Computed values

| compound | symmetry | system | theory | remark | result |
|---|---|---|---|---|---|
| OH/NH-terminated β-Si₃N₄(0001) (6.0 OH/nm², 6.0 NH/nm²) | - | etch step (*N)2(*NH)Si(OH) + HCl(g) → (*N)(*NH)SiCl(OH) + *NH (HCl breaking the Si-N back bond (to *N)), in-plane cell area of 1.50 nm² | rev-vdW-DF2//r2SCAN+rVV10 | not checked against measurements; the surface is metastable, as it has a lower form | ΔE_ads prior to reaction (< 0 when bound) -0.33 eV; E(product) − E(separated reactants) 0.46 eV |
| gaseous BH2⁻ | - | triplet, anion of: boron dihydride | ωB97M-V//ωB97X-D3(BJ) | a ground state's spin is unsure | E_el(S = 0) − E_el(S = 1) 0.00 eV |
| YMoC₂ | Pnma | at the r2SCAN equilibrium geometry, lattice constants ordered b < a < c | r2SCAN + SOC | - | areal ballistic conductance for transport normal to the (001) plane 0.350 ×10¹⁵ S/m²; areal ballistic conductance for transport normal to the (100) plane 0.287 ×10¹⁵ S/m²; areal ballistic conductance for transport normal to the (010) plane 0.414 ×10¹⁵ S/m²; areal ballistic conductance for transport normal to the (110) plane 0.392 ×10¹⁵ S/m²; areal ballistic conductance for transport normal to the (101) plane 0.316 ×10¹⁵ S/m²; areal ballistic conductance for transport normal to the (011) plane 0.405 ×10¹⁵ S/m² |
| a-SiO₂ (4.1 OH/nm²) | - | band of the torsion of OH bonded to Si (mixed with the motion of the slab's own bonds; one mode per cell) at the reacting site after the step O-H* + SiMe3Cl → O-SiMe3* + HCl, simulation cell of 1.5 nm² | GGA-PBEsol | such values missed their lab check in r2SCAN+rVV10; one small patch, and a learned potential made the glass; the product may have lower forms; less sure, as it couples to atoms that were held | harmonic wavenumber 802 cm⁻¹ |
| cleavage of the Sn–O bond by aqueous OH⁻ in the Sn(OH)₃-OSn(OH)₃ cluster model of SnO₂ | - | hydrolysis reaction, 2 additional explicit waters, etchant concentration 1 mol/L | ωB97M-V/C-PCM//B3LYP-D4 | this method missed its lab check; the metal has fewer neighbors than in many solids, so may react far more easily than its film; the metal may hold too few waters; ωB97M-V's barriers on metals are below measured ones; forms with a further bridge, which can be much lower, were left out | activation free energy at 25 °C (largest rise from the reactants or any earlier minimum) 49.6 kJ mol⁻¹; log10 of the pseudo-first-order Eyring rate constant per bond in s⁻¹ at 25 °C and 1 mol/L etchant 4.1 |
| β-Ga2O3 | C2/m | vacancy of O next to a vacancy of O, charge +2, on the O site with 3 Ga at 1.84 to 1.94 Å | r2SCAN meta-GGA | such values missed their lab check | O 1s binding energy shift from the defect-free crystal in the initial-state approximation, for one atom 2.4 Å from the defect centre (lower value of 2 site types at this distance) 0.82 eV; initial-state ΔE_B(O 1s) w.r.t. perfect crystal (one atom at r = 2.4 Å from defect center, higher-valued of 2 site types at this r) 1.00 eV; initial-state O 1s core-level binding energy shift relative to the pristine crystal for an atom 3.0 Å from the defect center 0.83 eV; initial-state O 1s core-level binding energy shift relative to the pristine crystal for an atom 3.3 Å from the defect center 0.90 eV; initial-state O 1s core-level binding energy shift relative to the pristine crystal for an atom 3.6 Å from the defect center 1.16 eV; initial-state O 1s core-level binding energy shift relative to the pristine crystal, averaged over 3 atoms at 3.7 Å from the defect center (lower value of 2 inequivalent site types at that distance) 0.80 eV |
| interstitial hydrogen just below the Ni/Si-terminated (010) surface of NiSi | - | axes b < a < c, 1.7 H atoms/nm², most stable site up to 2.15 Å deep | rev-vdW-DF2 | - | H height above the topmost atoms of the clean surface -0.97 Å; distance between H and the closest Ni atom 1.57 Å; distance between H and the closest Si atom 1.77 Å; q_Bader(H) -0.34 e |
| fluorine-terminated silicon (100) in the 2×1 reconstruction (one F at each end of every dimer) | - | recoil ejection of SiF from the surface, kick 25° from the outward normal at a random open azimuth to the group SiF as a whole, which has 3 Si-Si bonds to the surface and whose Si lies 1.51 Å below the highest atom, 1.18 nm² cell at 0 K, one trajectory after a recoil of 8.762 eV | r2SCAN molecular dynamics | - | change in potential energy ΔU at t = 125.2 fs 6.59 eV; change in potential energy ΔU at t = 159.79 fs 6.63 eV; change in potential energy ΔU at t = 199.02 fs 6.54 eV |
| bare ruthenium(0001) | - | reaction NiCp2 → C10H9Ni* + H* (by C-H scission; NiCp2 = bis(cyclopentadienyl)nickel), 1.01 nm² periodic slab, gas held at 10 Pa | transition-state theory on optB88-vdW//r2SCAN+rVV10 | r2SCAN+rVV10 missed its lab check on sticking probabilities; assumes that the H is carried off; crowded by its periodic images; the adsorbed molecule has a nearly broken bond | log10 of the net rate per site in s⁻¹ at 150 °C, ignoring competing reactions 4.3; log10 of the net rate per site in s⁻¹ at 250 °C, ignoring competing reactions 4.2; log10 of the net rate per site in s⁻¹ at 350 °C, ignoring competing reactions 4.2; log10 of the net rate per site in s⁻¹ at 450 °C, ignoring competing reactions 4.2 |
| Ni₂Al₃ | P3̄m1 | O trapped at a vacancy of Al, most stable of the nonequivalent Al vacancy sites, O neighboring 3 Al, one Ni displaced from its regular site to a lattice site of Al | r2SCAN meta-GGA | rough, from a coarse k-mesh | relaxation volume -2.6 Å3 |
| amorphous Ga-Zn mixed oxide with a molar Ga-to-Zn ratio of 2:1 | - | O atom (bonded to 3 Ga and 1 Zn; to 2 Ga and 1 Zn without the defect; 3.02 Å from the defect) at an O vacancy holding one H (charge -1; as H on metal; the missing O was bonded to 3 Ga; nearest metals Ga at 1.4 Å, Ga at 1.6 Å, Ga at 2.2 Å, Ga at 3.4 Å and Zn at 3.4 Å) | r2SCAN meta-GGA | such values missed their lab check; a learned potential made the glass; metals trap two of the electrons, and in HSE06 such forms are almost never as stable as charge +1; the sign means little, as η is near 1 | C_Q(¹⁷O) -3.14 MHz; η_Q 0.95 |
| Al-doped Pbcn HfO₂ (12.5 cat.% Al) with compensating O vacancies on 3.12% of O sites | - | σ = 0, single SQS configuration, Hf₂₈Al₄O₆₂ | r2SCAN+rVV10 | not checked against measurements | theoretical E_g (counting any defect levels) 4.41 eV |
| a-SiC:H (42 at.% H, Si₄₀C₄₄H₆₀) | - | reaction Si-H + NH3 → Si-NH2 + H2 of one molecule with one Si-H bond, at one 1.48 Å bond picked as typical, with the attacked Si bonded to 1 H, 1 C and 2 Si, and the leaving H to 1 Si | PBE0-D3(BJ) on r2SCAN+rVV10 geometries | not checked against measurements; the glass is a bond-switching model | encounter complex energy relative to the infinitely separated molecule and glass -0.23 eV |
| Mo₂N | I4₁/amd | Ta diffusing interstitially | r2SCAN meta-GGA | - | QTAIM charge of Ta in the ground-state configuration 1.35 e; magnetic moment of the tantalum atom in the minimum-energy configuration 0.0 Bohr magnetons; ΔV_rel (ground state) 26.0 Å3; shortest Ta-N distance in the lowest-energy state 2.07 Å |
| gas-phase reaction SiH2(NMe2)2 + HF → SiHF(NMe2)2 + H2 | - | - | ωB97M-V//PBE0-D3(BJ) | - | ΔH(298 K) of reaction -152.3 kJ mol⁻¹; Gibbs energy change on reaction at 298 K and 1 bar -146 kJ mol⁻¹; Gibbs energy change on reaction at 500 K and 1 bar -142 kJ mol⁻¹; Gibbs energy change on reaction at 700 K and 1 bar -138 kJ mol⁻¹ |
| Ti_ad on Si/Ti-terminated Ti₅Si₃(0001) (Mn₅Si₃ prototype) | - | without reconstruction, thermodynamically most stable termination | RPBE | not checked against measurements; uses lower magnetic states in which it wasn't relaxed | effective formation energy at 300 °C relative to the stoichiometric bulk crystal 0.12 eV |